{"compound": "amorphous SiO2 with 4.1 OH per nm²", "system": "reaction [C2H3O2]* + Ru(chd)(CO)3 → [C2H3O2]Ru(chd)(CO)2* + CO (Ru(chd)(CO)3 = tricarbonyl(1,3-cyclohexadiene)ruthenium) at a full inhibitor layer of acetic acid (bound by AcOH + OH* → C2H3O2* + H2O; 3.4 per nm²), 1.45 nm² cell", "method": "rev-vdW-DF2//r2SCAN+rVV10", "remark": "not checked against measurements; one patch of a glass that a learned potential made; the slab has a lower form", "reaction energy (from the separated reactants to the adsorbed products) [eV]": 0.66, "reaction energy (from the separated reactants to the separated products) [eV]": 0.95}
{"compound": "amorphous Ga-Zn oxide (Ga:Zn = 1:2)", "system": "Zn atom (neighbours O at 1.88, 1.96 and 1.98 Å; nearest metal Zn at 2.74 Å; 2.07 Å from the defect) at an O vacancy (charge +1; the missing O was bonded to 1 Ga and 2 Zn; nearest metals Ga at 1.8 Å, Zn at 2.1 Å, Zn at 2.3 Å, Zn at 3.2 Å and Ga at 3.4 Å)", "method": "LAK on r2SCAN geometries", "remark": "a learned potential made the glass; it may ionize in a larger cell; this form is never the stable one in HSE06", "net s spin on the atom (in its PAW sphere) [electrons]": 0.018, "net p spin on the atom (in its PAW sphere) [electrons]": 0.019, "net d spin on the atom (in its PAW sphere) [electrons]": 0.010}
{"compound": "amorphous InGaZnO₄ quenched at 270 K/ps", "system": "O atom (bonded to 1 In and 2 Zn; to 1 In and 3 Zn without the defect; 2.76 Å from the defect) at an O vacancy (charge +2; the missing O was bonded to 1 In, 1 Ga and 1 Zn; nearest metals Zn at 2.0 Å, In at 2.3 Å, Ga at 2.5 Å, Zn at 3.1 Å and In at 3.3 Å)", "method": "DFT (r2SCAN)", "remark": "such values missed their lab check; a learned potential made the glass; the sign means little, as η is near 1", "quadrupole coupling C_Q of ¹⁷O [MHz]": -5.39, "field-gradient asymmetry η": 1}
{"compound": "Zr solute at the (10-12)[1-210] symmetrical tilt grain boundary in hcp Ru", "system": "one impurity atom per 0.69 nm²", "method": "RPBE", "remark": "the same calculation in r2SCAN missed its lab check", "segregation energy from a substitutional site in bulk Ru (negative if bound) (most stable site) [eV]": -0.94}
{"compound": "an O vacancy in amorphous In-Ga-Zn oxide (In:Ga:Zn = 3:1:2)", "system": "mean over sites, Fermi level at the conduction band minimum, against ½O2", "method": "DFT (r2SCAN)", "remark": "a learned potential made the glass; not checked against measurements; some of its traps are shallow in r2SCAN, and may ionise in a larger cell", "formation energy (charge 0) [eV]": 3.50}
{"compound": "amorphous Si₃N₄ with surface densities of 4.3 NH₂ and 4.3 NH per nm²", "system": "reaction [C8H17O3P]H* + MoCl5 → [C8H17O3P]MoCl4* + HCl at a full inhibitor layer of octylphosphonic acid (bound by OctPO3H2 + NH2* → PC8H18O3* + NH3; 4.3 per nm²), less one molecule per cell,, 1.16 nm² slab cell, gas phase at 10 Pa", "method": "transition-state theory on rev-vdW-DF2//r2SCAN+rVV10", "remark": "not checked against measurements; an unconfirmed saddle; its edge-sharing tetrahedra may be unusually reactive; one patch of a glass that a learned potential made; the reference layer relaxed to a lower form; the slab has a lower form; with estimated vibrations", "Arrhenius activation energy of the reaction from the adsorbed state (400 °C) [eV]": 0.97, "log10 of the rate constant of the reaction from the adsorbed state in s⁻¹ (400 °C)": 4.6, "log10 of the reaction probability per collision (400 °C)": -9.6}
{"compound": "wurtzite ZnO with In on 4.17% of the cation sites and compensating vacancies on 2.08% of the cation sites", "system": "stress-free, one quasi-random Zn45In2O48 cell", "method": "DFT-PBEsol", "remark": "not checked against measurements", "lattice constant a [Å]": 3.248, "lattice constant c [Å]": 5.205}
{"compound": "Sr-doped wurtzite ZnO with Sr on 25% of cation sites", "system": "zero stress, one Zn₃₆Sr₁₂O₄₈ special quasirandom structure (SQS), single-domain", "method": "DFT-PBEsol", "remark": "not checked against measurements", "elastic constant C11 [GPa]": 137, "elastic constant C12 [GPa]": 87, "elastic constant C13 [GPa]": 84, "elastic constant C33 [GPa]": 138, "elastic constant C44 [GPa]": 26}